DFT results

formula, symmetry, functional, result
YScGa2, Amm2, r²SCAN, ρ × λ (worst axis) 25.7 ×10⁻¹⁶ Ω m²; spin polarization of the current 25 %
Tm2NiSn6, Cmmm, r²SCAN, ρ × λ (worst axis) 46.0 ×10⁻¹⁶ Ω m²